Formula; Space group; Case; Method; Remark; Result
BiCuMg14; P-6m2; Mg-site Li (LiMg) (next to 12 Mg), 1 out of 28; HSE; -; DOS within ~0.4 eV of EF 0.359 states/eV per atom
VMoCr2N4; P-6m2; Cr-site Al (Al_{Cr}), dopant: Al, 25%; LDA; -; DOS within ~0.4 eV of EF 0.457 states/eV per atom
Al6AgSr; P4/mmm; Ag-site Cu (CuAg), 1 out of 4; HSE; -; DOS within ~0.4 eV of EF 0.235 states/eV per atom
Mo4Ta3Ti; P4/mmm; neutral Mo-on-Ti antisite (MoTi), simulation box of 32 atoms; r²SCAN; -; DOS within ~0.4 eV of EF 0.882 states/eV per atom
TiSnSSe3; P3m1; neutral Sn vacancy (next to 3 S and 3 Se), 36-atom cell; rVV10; -; DOS within ~0.4 eV of EF 0.293 states/eV per atom
Hf6Co4Si3Ge3; Amm2; -; SOGGA; -; "DOS within ~0.4 eV of EF 0.729 states/eV per atom; ΔH_mix relative to Hf3Co2Si3 (Cmcm) and Hf3Co2Ge3 (Cmcm) 2.193 meV/atom"
AsP; R-3m; -; r2SCAN+D3(BJ); -; DOS within ~0.4 eV of EF 0.158 states/eV per atom
Pd2PtCu2; Pm; -; GGA-PBEsol; -; "DOS within ~0.4 eV of EF 0.871 states/eV per atom; ΔH_mix relative to Pt3Cu2 (R-3m) and Pd3Cu2 (R-3m) -7.134 meV/atom"
Cu3Sr2O5; Cmmm; O-site Br (BrO) (site 1 of 3), dopant: Br, 10%; HSE; -; DOS within ~0.4 eV of EF 0.099 states/eV per atom
B2 ruthenium aluminide; -; -; WC; -; DOS within ~0.4 eV of EF 0.765 states/eV per atom
Zr8La; I4/mmm; neutral vacant Zr site (VZr) (next to 2 La and 10 Zr), simulation box of 27 atoms; r²SCAN; -; DOS within ~0.4 eV of EF 1.267 states/eV per atom
ordered Mg2.5Zn0.5In; C2/m; neutral Zn-on-Mg antisite (ZnMg) (next to 8 Mg and 4 Zn), simulation box of 32 atoms; LDA; -; DOS within ~0.4 eV of EF 0.369 states/eV per atom
BiPd2Te3; P-3m1; Te-site I (ITe), 1 out of 18; AM05; -; DOS within ~0.4 eV of EF 0.504 states/eV per atom
V3Al2C; P4132; -; HSE; -; DOS within ~0.4 eV of EF 0.369 states/eV per atom
Cr2CoB2; P4/mbm; -; HSE; -; "DOS within ~0.4 eV of EF 0.182 states/eV per atom; spin polarization ratio near the Fermi energy 38.26 %; highest spin moment of any atom 1.962 Bohr magnetons"
Sc2Rh5CuB2; P4/mbm; C substituting for B, 1 in 8; r²SCAN; -; DOS within ~0.4 eV of EF 0.460 states/eV per atom
Mo3NbS3Se5; Cm; Se-site Bi (BiSe) (site 3 of 5), 1 out of 10; r2SCAN+D3(BJ); -; DOS within ~0.4 eV of EF 0.430 states/eV per atom
Mn3Cu9La2P7; P-6; P-site Te (TeP) (next to 3 Cu and 6 Mn), 1 out of 14; r²SCAN; not the ground state; "DOS within ~0.4 eV of EF 0.218 states/eV per atom; spin polarization ratio near the Fermi energy -42.46 %; M_tot per cell 28.68 Bohr magnetons; highest spin moment of any atom 4.151 Bohr magnetons"
Al12Co2Ni; C2/m; -; vdW-DF2; -; DOS within ~0.4 eV of EF 0.376 states/eV per atom
Al4Cu3; R-3m; -; HISS; -; DOS within ~0.4 eV of EF 0.249 states/eV per atom
MoTa5Hf2C6; P1; neutral vacant Hf site (VHf) (site 1 of 2), simulation box of 28 atoms; r²SCAN; -; DOS within ~0.4 eV of EF 0.324 states/eV per atom
Al5Ni4Ti; P4/mmm; Ni-site Co (CoNi) (site 2 of 2), 1 out of 16; HSE; -; DOS within ~0.4 eV of EF 0.374 states/eV per atom
Al4Ta2Zr; I4/mmm; neutral Zr-on-Al antisite (ZrAl), simulation box of 28 atoms; r2SCAN+SOC; -; DOS within ~0.4 eV of EF 0.473 states/eV per atom
GaNi3LaB; P-31m; neutral vacant La site (VLa) (next to 6 B, 2 La and 12 Ni), simulation box of 36 atoms; r2SCAN+SOC; -; DOS within ~0.4 eV of EF 0.462 states/eV per atom